When orthorhombic Sn<sub>2</sub>AuPd<sub>8</sub> (#71) is calculated with GGA-PBEsol, the D(E) averaged from about 0.4 eV below to about 0.4 eV above E<sub>F</sub> is 0.464 states/eV per atom.
When the (010) monoclinic Au<sub>2</sub>ThK<sub>2</sub>Te<sub>4</sub> surface (#12) (d<sub>slab</sub> = 9.1 Å) is calculated with r2SCAN meta-GGA, the theoretical energy gap is 1.1 eV.
We ran GGA-PBEsol on a (100) film of SrAu4ZnIn (about 7 Å thick, with Pt for the outermost Au) and found that its work function φ is 3.9 eV.
We ran r2SCAN meta-GGA on the (100) orthorhombic In<sub>5</sub>Ir<sub>2</sub>Ba surface (#71) (d<sub>slab</sub> = 10.9 Å) and found that its avg. NN distance r<sub>NN</sub> is 2.763 Å, its distance between the top and bottom atomic planes of the slab is 9.517 Å and its minimum atomic pair distance r<sub>min</sub> is 2.593 Å.
When tetragonal PtIr<sub>2</sub>Ti<sub>3</sub> (#123) is calculated with GGA-PBEsol, the incompressibility is 235 GPa.
We ran r2SCAN meta-GGA on bromine incorporated on the sulfur sublattice (BrS) (next to 2 Cd and 2 Zn) in monoclinic Zn<sub>3</sub>Cd<sub>3</sub>S<sub>2</sub>Se<sub>4</sub> (#6) (1 of 4 replaced) and found that its theoretical widest gap in the density of states around E<sub>F</sub> is 1.075 eV and its theoretical energy gap between occupied and unoccupied states is 0.000 eV.
When a (010) thin film of Zn<sub>2</sub>CuRh<sub>3</sub> (approximately 13 Å thick, {110} in cubic notation) is calculated with GGA-PBEsol, the D(E) averaged from about 0.2 eV below to about 0.2 eV above E<sub>F</sub> is 1.332 states/eV per atom.
When the (11-20) surface of Cs3K2AuAs2 (R-3m) (11.9 Å film) is calculated with r2SCAN meta-GGA, the γ<sub>surf</sub> is 0.3 J/m2.
We ran rev-vdW-DF2 on rhombohedral NbTi<sub>4</sub>CN<sub>4</sub> (#166) and found that its D(E) averaged from about 0.4 eV below to about 0.4 eV above E<sub>F</sub> is 0.395 states/eV per atom.
We ran vdW-DF3-opt2 on the (100) orthorhombic BaRbBr<sub>3</sub> surface (#59) (d<sub>slab</sub> = 12.2 Å) and found that its electron affinity is 2.0 eV.
We ran optB88-vdW on a neutral vacant selenium site (VSe) (site 6 of 6) in rhombohedral Zn<sub>3</sub>Cd<sub>5</sub>Se<sub>6</sub>Te<sub>2</sub> (#160) (48-atom simulation cell, with respect to the elemental phases) (remark: doubtful: it includes the strain energy of another functional's geometry) and found that its formation enthalpy is 2.7 eV.
We ran GGA-PBEsol on a (110) thin film of Al<sub>2</sub>RhNb (approximately 8 Å thick, indexed in the unit cell of the ordered structure) and found that its a-axis lattice constant is 4.142 Å, its lattice parameter b is 6.873 Å, its avg. NN distance r<sub>NN</sub> is 2.580 Å and its thickness d from the bottommost to the topmost atom is 6.329 Å.
When triclinic In<sub>2</sub>Al<sub>4</sub>N<sub>5</sub>As (#1) is calculated with GGA-PBEsol, the CBM effective mass is 0.18 m_e.
We ran DFT-LDA on bismuth incorporated on the germanium sublattice (BiGe) in α-quartz germanium(IV) oxide (#152) (1 of 9 replaced) (remark: doubtful: it includes the strain energy of another functional's geometry) and found that its substitution energy E<sub>sub</sub> is 4.4 eV.
We ran r2SCAN+SOC on zirconium incorporated on the hafnium sublattice (ZrHf) (site 1 of 2) in hexagonal Hf<sub>4</sub>C<sub>2</sub>SbAs (#187) (1 of 16 replaced) and found that its D(E) averaged from about 0.4 eV below to about 0.4 eV above E<sub>F</sub> is 0.420 states/eV per atom.
When indium incorporated on the zirconium sublattice (InZr) in monoclinic ZrRb<sub>2</sub>Cl<sub>4</sub>Br<sub>2</sub> (#12) (1 of 4 replaced) is calculated with AM05 (remark: doubtful: the moment doesn't fit the electron count, so bands are partly filled on this k-mesh), the total spin magnetic moment of the cell is 0.842 Bohr magnetons and the largest on-site spin moment is 0.137 Bohr magnetons.
When hafnium incorporated on the titanium sublattice (HfTi) (6-fold site) in monoclinic PdTi<sub>5</sub>Sb<sub>2</sub> (#15) (1 of 20 replaced) is calculated with GGA-PBEsol, the D(E) averaged from about 0.4 eV below to about 0.4 eV above E<sub>F</sub> is 1.195 states/eV per atom.
When monoclinic TlMoOCl<sub>4</sub> (#5) is calculated with r2SCAN+rVV10, the E<sub>f</sub> is -1.4 eV/atom.
When the (010) monoclinic Ca<sub>5</sub>As<sub>4</sub>P<sub>4</sub> surface (#12) (d<sub>slab</sub> = 6.0 Å) is calculated with PET-OMAD-S (machine-learned potential), the γ<sub>surf</sub> is 0.6 J/m2.
When Y substituting for Hf (6-fold site) in Hf3Ni4Si4 (Immm) (1 in 9) is calculated with r2SCAN meta-GGA, the a-axis lattice constant is 3.835 Å, the lattice parameter b is 6.382 Å, the lattice constant c is 12.62 Å, the average distance from the impurity site to the 6 nearest atoms is 2.778 Å and the change in average atomic volume is 1.431 %.
When the (11-20) rhombohedral MgB surface (#166) (d<sub>slab</sub> = 7.8 Å) is calculated with HSE06 hybrid DFT, the theoretical energy gap is 0.0 eV.
When a neutral vacant iron site (VFe) in a sheet of Pd<sub>2</sub>FeO<sub>6</sub> (36-atom simulation cell) is calculated with PBEsol+SOC, the total spin magnetic moment of the cell is 9.988 Bohr magnetons, the largest on-site spin moment is 2.048 Bohr magnetons and the maximum absolute local orbital moment is 0.039 Bohr magnetons.
We ran r2SCAN+SOC on the (11-20) trigonal Cu<sub>2</sub>ScCaGe<sub>2</sub> surface (#164) (d<sub>slab</sub> = 6.3 Å) and found that its theoretical energy gap is 0.0 eV.
We ran PET-OMat-S (machine-learned potential) on Mn4FeNi5 (P4/mmm) (remark: without LO-TO splitting) and found that its highest phonon wavenumber at q = 0 (without LO–TO splitting) is 256 1/cm.